Computed values

When WIn3Al8Sb12 (P1) is calculated with r²SCAN+rVV10, the B$_0$ is 54 GPa. When FePd$_9$Ga$_2$ (P4/mmm, #123) is calculated with r²SCAN, the B$_0$ is 179 GPa. When Sn$_3$Ge (P-4m2, #115) is calculated with r²SCAN+rVV10, the B$_0$ is 50 GPa. We ran r²SCAN on CaIrSi$_2$ (Cmcm, #63) and found that its B$_0$ is 116 GPa.